Relaxed structures from a DFT study of Fe on Si's site at the Si core of the 90° Shockley partial in SiC (F-43m)

They can include metastable forms and reference structures, such as a clean host or a free molecule. Learned potentials proposed many of the starting structures, and made any amorphous part.

The defect in the dipole's cell (C288FeSi287, charge +2, net moment 4 μB), relaxed in r2SCAN:
576
Lattice="15.0888 -15.1411 0.0158 16.9147 15.1411 -0.0209 0 0 12.3218" pbc="T T T"
C 8.443 -7.888 0.016
Si 15.608 -7.255 0.005
C 15.644 -5.364 0.004
C 20.928 -5.376 0.007
Si 22.702 -4.781 0.023
Si 6.618 -4.699 0.008
Si 17.432 -4.733 0.003
C 22.754 -2.898 0.023
C 27.852 -2.916 0.005
C 6.567 -2.786 0.004
Si 2.898 -2.199 0.004
Si 8.384 -2.164 0.002
Si 14.025 -2.207 -0.001
C 2.672 -0.305 0.002
C 14.256 -0.315 -0.003
Si 6.121 0.418 0.04
Si 11.006 0.495 0.017
C 16.261 2.211 -0.004
C 27.272 2.155 0.002
C 5.883 2.278 0
C 11 2.303 -0.003
Si 18.074 2.844 -0.007
Si 12.805 2.894 -0.001
C 18.148 4.734 -0.001
C 23.548 4.679 0.027
C 12.844 4.752 0.005
Si 25.352 5.323 0.003
Si 9.343 5.399 -0.006
Si 14.622 5.374 0.002
Si 19.949 5.354 0.003
C 9.342 7.247 0.003
C 14.632 7.251 0.005
C 19.969 7.256 0
Si 11.106 7.858 0.02
Si 16.401 7.887 -0.002
Si 21.761 7.885 0.005
C 11.085 9.717 0.048
C 16.37 9.776 -0.006
C 21.745 9.797 -0.005
Si 12.832 10.358 0.004
Si 18.136 10.409 -0.01
C 8.049 -0.301 0.079
Si 23.543 2.753 0.063
Si 24.526 -2.321 0.169
C 25.06 -0.499 0.604
C 26.596 -0.493 1.313
C 13.061 -12.937 1.541
Si 14.819 -12.295 1.544
C 14.742 -10.407 1.545
C 20.03 -10.353 1.535
Si 16.506 -9.768 1.545
C 11.131 -7.892 1.547
C 16.493 -7.883 1.544
C 21.775 -7.868 1.544
Si 12.93 -7.26 1.547
Si 18.261 -7.247 1.544
C 12.965 -5.354 1.547
C 18.292 -5.367 1.543
C 7.555 -5.306 1.548
Si 9.374 -4.695 1.527
Si 14.772 -4.734 1.545
Si 20.067 -4.748 1.546
C 20.147 -2.866 1.539
C 9.425 -2.773 1.495
C 14.871 -2.838 1.544
Si 11.306 -2.19 1.526
Si 16.693 -2.207 1.537
C 22.168 -0.381 1.487
C 11.609 -0.29 1.542
C 16.918 -0.319 1.522
Si 13.465 0.348 1.538
Si 18.754 0.312 1.496
Si 30.185 0.311 1.502
Si 3.487 0.355 1.549
C 3.267 2.235 1.53
C 13.618 2.223 1.538
C 18.951 2.199 1.526
C 8.416 2.341 1.537
Si 26.271 2.722 1.549
Si 20.791 2.803 1.531
Si 4.975 2.929 1.527
Si 15.417 2.854 1.538
C 15.485 4.736 1.541
C 20.843 4.708 1.541
C 26.245 4.661 1.537
C 10.209 4.778 1.544
Si 6.691 5.426 1.521
Si 17.272 5.369 1.539
C 22.668 7.249 1.548
C 17.29 7.26 1.539
Si 13.748 7.873 1.547
Si 19.074 7.89 1.538
C 13.718 9.749 1.547
C 19.05 9.789 1.533
Si 15.468 10.395 1.534
Si 20.83 10.428 1.533
C 15.382 12.281 1.519
Si 17.121 12.929 1.517
C 16.912 14.822 1.502
Si 11.132 -9.811 1.55
Si 23.547 -7.283 1.553
Si 7.545 -7.244 1.558
C 23.544 -5.44 1.56
Si 25.295 -4.833 1.625
C 3.846 -2.809 1.551
Si 21.924 -2.27 1.552
Si 26.97 -2.328 1.552
Si 5.63 -2.148 1.56
C 5.351 -0.25 1.581
Si 8.479 0.533 1.574
Si 10.188 2.935 1.562
Si 22.653 5.323 1.565
Si 11.982 5.38 1.551
C 11.986 7.239 1.557
C 25.267 -2.992 1.714
C 24.383 2.105 1.654
Si 23.92 0.232 1.867
C 9.136 -0.305 3.048
C 29.291 -0.337 3.004
Si 21.336 0.269 3.017
Si 27.408 0.263 2.958
C 15.719 -12.926 3.084
Si 17.46 -12.279 3.089
C 12.054 -10.426 3.086
C 17.396 -10.399 3.086
Si 13.835 -9.785 3.085
Si 19.144 -9.747 3.085
C 8.443 -7.892 3.095
C 13.824 -7.888 3.085
C 19.131 -7.88 3.085
Si 15.608 -7.256 3.085
Si 20.892 -7.26 3.085
Si 10.239 -7.248 3.089
C 15.644 -5.365 3.084
C 20.903 -5.408 3.087
C 10.261 -5.322 3.083
Si 22.67 -4.839 3.092
Si 6.657 -4.655 3.093
Si 12.08 -4.715 3.088
Si 17.431 -4.734 3.083
C 22.677 -3.016 3.088
C 27.855 -2.902 3.099
C 12.156 -2.804 3.09
C 17.53 -2.846 3.079
C 6.66 -2.67 3.091
Si 2.876 -2.2 3.081
Si 14.014 -2.201 3.085
Si 19.323 -2.222 3.076
Si 8.604 -2.148 3.063
C 2.638 -0.306 3.069
C 14.243 -0.311 3.089
C 19.536 -0.334 3.054
Si 0.829 0.325 3.06
Si 16.084 0.326 3.072
Si 10.871 0.363 3.128
C 11.011 2.238 3.081
C 16.269 2.211 3.073
C 21.653 2.156 3.094
C 27.248 2.161 3.061
C 5.814 2.371 3.077
Si 18.08 2.841 3.07
Si 29.036 2.815 3.056
Si 12.788 2.864 3.089
Si 7.552 3.003 3.072
C 12.842 4.737 3.087
C 18.153 4.734 3.076
C 23.544 4.677 3.127
C 7.571 4.833 3.064
Si 25.352 5.318 3.085
Si 9.34 5.413 3.083
Si 14.618 5.367 3.084
Si 19.954 5.355 3.08
C 14.629 7.245 3.085
C 9.34 7.258 3.084
C 19.977 7.263 3.078
Si 11.109 7.854 3.104
Si 16.398 7.884 3.079
Si 21.772 7.897 3.083
C 11.094 9.702 3.129
C 16.365 9.771 3.074
C 21.768 9.826 3.074
Si 12.831 10.361 3.093
Si 18.13 10.405 3.071
C 18.037 12.296 3.059
Si 14.473 12.916 3.051
Si 6.006 0.528 3.181
Si 23.532 2.753 3.184
Si 24.359 -2.345 3.266
C 23.844 -0.512 3.73
Si 8.115 0.527 4.325
C 22.301 -0.5 4.403
C 26.74 -0.381 4.544
C 13.043 -12.941 4.619
Si 14.809 -12.3 4.623
C 14.736 -10.411 4.627
C 20.025 -10.353 4.636
Si 11.152 -9.79 4.629
Si 16.501 -9.771 4.627
C 11.143 -7.883 4.626
C 16.489 -7.886 4.626
C 21.775 -7.863 4.628
Si 12.936 -7.254 4.625
Si 23.547 -7.272 4.64
Si 7.544 -7.247 4.636
Si 18.257 -7.249 4.625
C 12.97 -5.353 4.623
C 18.286 -5.372 4.625
C 23.546 -5.422 4.645
C 7.553 -5.311 4.632
Si 20.06 -4.76 4.625
Si 9.369 -4.688 4.635
Si 14.774 -4.732 4.623
C 20.133 -2.889 4.62
C 3.817 -2.831 4.617
C 9.409 -2.755 4.644
C 14.875 -2.838 4.621
Si 21.907 -2.326 4.611
Si 26.965 -2.271 4.63
Si 5.582 -2.156 4.619
Si 16.691 -2.205 4.618
C 5.181 -0.28 4.647
C 16.91 -0.317 4.613
Si 3.422 0.342 4.625
Si 18.729 0.316 4.598
Si 30.159 0.308 4.565
C 3.251 2.232 4.618
C 13.632 2.221 4.623
C 18.937 2.204 4.614
C 8.428 2.335 4.573
Si 20.77 2.817 4.619
Si 26.342 2.802 4.635
Si 4.963 2.926 4.625
Si 10.191 2.919 4.616
Si 15.42 2.85 4.618
C 15.489 4.735 4.621
C 20.835 4.717 4.625
C 26.281 4.705 4.62
C 10.211 4.775 4.614
Si 22.646 5.333 4.647
Si 6.687 5.428 4.61
Si 11.984 5.379 4.63
Si 17.274 5.366 4.618
C 11.987 7.24 4.639
C 17.29 7.255 4.618
C 22.664 7.253 4.628
Si 13.75 7.871 4.627
Si 19.071 7.883 4.618
C 13.72 9.743 4.626
C 19.042 9.779 4.61
Si 15.467 10.397 4.613
Si 20.818 10.415 4.611
C 15.378 12.286 4.598
Si 17.117 12.93 4.596
C 16.901 14.823 4.575
Si 25.304 -4.821 4.683
C 25.282 -2.971 4.738
Si 11.299 -2.164 4.657
C 11.594 -0.275 4.696
Si 13.434 0.341 4.653
C 24.558 2.139 4.739
Si 24.991 0.258 4.951
C 7.789 -0.295 5.963
Si 21.509 0.26 6.045
Si 8.318 -2.158 6.107
C 19.622 -0.336 6.099
C 29.373 -0.34 6.123
Si 27.573 0.262 6.079
C 21.685 2.157 6.136
C 5.87 2.26 6.14
Si 7.577 2.96 6.118
C 7.573 4.806 6.135
C 18.039 12.297 6.141
Si 14.478 12.908 6.141
C 15.712 -12.927 6.167
Si 17.453 -12.279 6.168
C 12.057 -10.42 6.171
C 17.395 -10.395 6.169
Si 13.837 -9.781 6.169
Si 19.143 -9.734 6.167
C 8.444 -7.891 6.176
C 13.825 -7.885 6.167
C 19.137 -7.865 6.168
Si 10.243 -7.255 6.167
Si 15.608 -7.254 6.167
Si 20.904 -7.242 6.169
C 15.644 -5.363 6.165
C 20.927 -5.374 6.17
C 10.274 -5.341 6.158
Si 22.702 -4.78 6.184
Si 6.601 -4.713 6.168
Si 12.09 -4.724 6.166
Si 17.431 -4.732 6.164
C 22.754 -2.897 6.184
C 27.852 -2.915 6.166
C 6.527 -2.815 6.159
C 12.188 -2.827 6.167
C 17.533 -2.842 6.159
Si 2.879 -2.203 6.164
Si 14.028 -2.202 6.165
Si 19.334 -2.219 6.152
C 2.631 -0.311 6.175
C 14.275 -0.315 6.17
Si 0.815 0.323 6.154
Si 16.081 0.324 6.155
Si 6.033 0.367 6.153
C 16.268 2.211 6.16
C 27.272 2.155 6.164
C 11.069 2.35 6.157
Si 18.074 2.843 6.155
Si 23.543 2.752 6.224
Si 29.047 2.826 6.153
Si 12.823 2.905 6.162
C 18.149 4.732 6.16
C 23.547 4.678 6.187
C 12.864 4.767 6.167
Si 25.352 5.321 6.163
Si 9.34 5.403 6.153
Si 14.629 5.382 6.163
Si 19.948 5.351 6.164
C 9.34 7.25 6.16
C 14.637 7.257 6.166
C 19.966 7.25 6.161
Si 11.106 7.86 6.181
Si 16.402 7.888 6.159
Si 21.755 7.878 6.165
C 11.085 9.719 6.208
C 16.367 9.775 6.154
C 21.733 9.783 6.154
Si 12.832 10.358 6.165
Si 18.131 10.406 6.15
Si 24.526 -2.321 6.33
Si 10.903 0.505 6.28
C 25.06 -0.499 6.765
Si 8.787 0.522 7.28
C 26.596 -0.493 7.475
C 9.399 -2.746 7.623
C 22.168 -0.381 7.648
C 8.45 2.331 7.62
C 13.06 -12.937 7.706
Si 14.817 -12.296 7.709
C 14.741 -10.407 7.709
C 20.033 -10.366 7.696
Si 11.132 -9.812 7.713
Si 16.505 -9.768 7.709
C 11.132 -7.893 7.71
C 16.492 -7.883 7.707
C 21.776 -7.876 7.704
Si 12.93 -7.261 7.709
Si 23.546 -7.285 7.714
Si 7.545 -7.246 7.717
Si 18.261 -7.246 7.708
C 12.967 -5.358 7.708
C 18.291 -5.366 7.706
C 23.544 -5.441 7.721
C 7.551 -5.313 7.703
Si 9.365 -4.68 7.673
Si 14.772 -4.734 7.707
Si 20.067 -4.748 7.709
C 20.147 -2.865 7.7
C 3.829 -2.822 7.709
C 14.875 -2.839 7.707
Si 21.924 -2.27 7.713
Si 26.97 -2.328 7.714
Si 5.608 -2.176 7.714
Si 11.318 -2.161 7.689
Si 16.694 -2.205 7.699
C 5.329 -0.279 7.735
C 16.927 -0.318 7.685
Si 3.467 0.349 7.705
Si 13.469 0.332 7.72
Si 18.756 0.312 7.658
Si 30.184 0.311 7.67
C 3.266 2.23 7.689
C 13.632 2.219 7.705
C 18.952 2.199 7.689
Si 26.271 2.722 7.711
Si 20.791 2.803 7.693
Si 4.981 2.913 7.664
Si 15.418 2.851 7.701
Si 10.195 2.965 7.68
C 15.489 4.736 7.703
C 20.843 4.707 7.702
C 26.245 4.661 7.698
C 10.217 4.805 7.7
Si 22.652 5.321 7.726
Si 6.695 5.413 7.678
Si 11.989 5.391 7.705
Si 17.273 5.368 7.7
C 11.99 7.249 7.718
C 22.666 7.246 7.708
C 17.29 7.258 7.7
Si 13.751 7.878 7.707
Si 19.071 7.886 7.699
C 13.719 9.752 7.708
C 19.043 9.784 7.693
Si 15.469 10.397 7.695
Si 20.821 10.418 7.691
C 15.382 12.282 7.683
Si 17.12 12.929 7.681
C 16.911 14.822 7.678
Si 25.294 -4.833 7.786
C 11.701 -0.295 7.754
C 24.383 2.105 7.816
C 25.267 -2.992 7.876
Si 23.919 0.232 8.027
C 8.963 -0.281 8.973
Si 27.407 0.263 9.121
C 15.728 -12.926 9.248
Si 17.469 -12.279 9.248
C 12.053 -10.426 9.249
C 17.4 -10.4 9.248
Si 13.835 -9.785 9.248
Si 19.15 -9.754 9.244
C 13.824 -7.889 9.247
C 19.134 -7.886 9.246
Si 15.607 -7.257 9.247
Si 20.896 -7.267 9.246
Si 10.236 -7.242 9.246
C 15.645 -5.366 9.245
C 20.904 -5.413 9.248
C 10.257 -5.309 9.235
Si 6.652 -4.665 9.245
Si 12.081 -4.716 9.245
Si 17.431 -4.734 9.245
C 22.676 -3.017 9.25
C 17.531 -2.846 9.241
C 6.646 -2.703 9.236
Si 2.886 -2.203 9.246
Si 14.02 -2.201 9.247
Si 19.324 -2.221 9.238
Si 8.558 -2.117 9.186
C 19.539 -0.334 9.217
C 29.289 -0.337 9.169
Si 0.84 0.326 9.233
Si 16.1 0.325 9.24
Si 21.338 0.269 9.178
Si 10.782 0.379 9.232
C 16.272 2.211 9.239
C 27.248 2.161 9.223
C 5.845 2.332 9.213
C 10.992 2.253 9.223
Si 18.081 2.841 9.233
Si 29.036 2.816 9.219
Si 7.598 2.94 9.183
Si 12.776 2.864 9.232
C 12.84 4.739 9.244
C 18.153 4.734 9.238
C 7.579 4.799 9.209
Si 25.352 5.32 9.246
Si 9.34 5.409 9.236
Si 14.616 5.368 9.241
Si 19.954 5.355 9.242
C 14.63 7.247 9.245
C 9.338 7.257 9.246
C 19.976 7.261 9.239
Si 16.399 7.884 9.24
Si 21.77 7.894 9.243
C 16.367 9.773 9.236
C 21.764 9.82 9.232
Si 18.132 10.406 9.232
C 18.044 12.299 9.223
Si 14.473 12.917 9.214
C 8.443 -7.891 9.256
Si 22.671 -4.841 9.254
C 27.855 -2.902 9.261
C 12.159 -2.813 9.25
C 2.669 -0.305 9.251
C 14.281 -0.314 9.259
Si 6.003 0.507 9.251
C 21.654 2.156 9.256
Si 23.532 2.754 9.345
C 23.544 4.678 9.288
Si 11.109 7.854 9.263
C 11.094 9.703 9.29
Si 12.831 10.361 9.254
Si 24.358 -2.346 9.428
C 23.843 -0.513 9.891
Fe 8.085 0.465 10.498
C 22.302 -0.501 10.564
C 26.738 -0.381 10.705
Si 30.161 0.309 10.727
C 8.422 2.378 10.741
Si 10.163 2.926 10.748
C 16.906 14.823 10.738
C 13.047 -12.94 10.78
Si 14.813 -12.3 10.785
C 14.738 -10.41 10.788
C 20.041 -10.366 10.79
Si 11.15 -9.787 10.789
Si 16.504 -9.771 10.787
C 11.141 -7.878 10.785
C 16.49 -7.887 10.787
C 21.781 -7.877 10.787
Si 12.935 -7.254 10.786
Si 18.258 -7.251 10.784
Si 23.549 -7.276 10.802
Si 7.545 -7.244 10.797
C 12.97 -5.355 10.782
C 18.287 -5.374 10.785
C 23.546 -5.425 10.807
C 7.553 -5.307 10.79
Si 20.061 -4.762 10.785
Si 25.304 -4.822 10.845
Si 9.364 -4.675 10.785
Si 14.774 -4.734 10.784
C 20.134 -2.89 10.781
C 3.845 -2.815 10.781
C 14.877 -2.841 10.783
C 9.398 -2.728 10.788
Si 21.907 -2.327 10.772
Si 26.964 -2.272 10.791
Si 5.63 -2.173 10.777
Si 11.286 -2.185 10.797
Si 16.695 -2.206 10.781
C 5.356 -0.271 10.808
C 11.545 -0.288 10.798
C 16.922 -0.319 10.78
Si 13.45 0.346 10.781
Si 18.735 0.316 10.763
Si 3.479 0.358 10.79
C 3.28 2.235 10.776
C 13.611 2.222 10.781
C 18.939 2.205 10.777
Si 20.772 2.818 10.781
Si 26.341 2.803 10.796
Si 4.996 2.916 10.78
Si 15.415 2.852 10.776
C 15.484 4.735 10.782
C 20.836 4.719 10.787
C 26.28 4.707 10.781
C 10.215 4.78 10.776
Si 22.646 5.335 10.809
Si 6.705 5.408 10.762
Si 11.981 5.381 10.784
Si 17.273 5.367 10.779
C 11.988 7.24 10.8
C 17.29 7.258 10.78
C 22.665 7.255 10.789
Si 13.75 7.871 10.786
Si 19.074 7.887 10.779
C 13.722 9.744 10.787
C 19.049 9.786 10.772
Si 15.469 10.398 10.774
Si 20.829 10.422 10.772
C 15.381 12.287 10.76
Si 17.122 12.931 10.759
C 25.281 -2.973 10.9
C 24.558 2.14 10.9
Si 24.99 0.258 11.113
Si 21.51 0.26 12.207
Si 27.572 0.262 12.239
C 15.723 -12.926 12.324
Si 17.465 -12.278 12.329
C 12.057 -10.418 12.33
C 17.401 -10.395 12.326
Si 13.837 -9.78 12.33
Si 19.149 -9.736 12.323
C 13.824 -7.885 12.328
C 19.14 -7.867 12.324
Si 10.241 -7.251 12.326
Si 20.907 -7.246 12.325
C 10.27 -5.333 12.316
Si 12.088 -4.727 12.322
C 12.181 -2.824 12.32
C 17.534 -2.844 12.321
Si 19.335 -2.219 12.313
C 19.625 -0.337 12.262
C 29.37 -0.34 12.281
Si 0.832 0.326 12.307
Si 16.082 0.324 12.311
C 21.686 2.157 12.297
Si 29.047 2.827 12.312
Si 7.591 2.961 12.283
C 7.579 4.806 12.313
C 18.051 12.303 12.302
Si 14.478 12.907 12.301
